Calculated properties

- orthorhombic ordered Sc0.5In0.5N (space group Amm2): DFT (PBEsol) (remark: doubtful: it includes the strain energy of another functional's geometry) energy of formation -0.9 eV per atom
- cubic B6Ni21Ti2 (space group Fm-3m): DFT (PBE) energy of formation -0.4 eV per atom
- trigonal BiSbSe2 (space group P3m1): PBE+D3 (remark: doubtful: it includes the strain energy of another functional's geometry) energy of formation -0.2 eV per atom
- cubic Ba2O6TiZr (space group Fm-3m): DFT (PBE) (remark: doubtful: it includes the strain energy of another functional's geometry) energy of formation -3.3 eV per atom
- Sr2TiMnO6 (space group P4/mmm): DFT (PBEsol) (remark: not the ground state) energy of formation -2.8 eV per atom
- trigonal Al2GaInS6 (space group P-3m1): DFT (PBEsol) energy of formation -0.7 eV per atom
- rhombohedral Li2MoO6Sn (space group R-3): DFT (LDA) energy of formation -2.3 eV per atom
- monoclinic CrGa8W (space group C2/m): DFT (PBEsol) (remark: doubtful: it includes the strain energy of another functional's geometry) energy of formation 0.1 eV per atom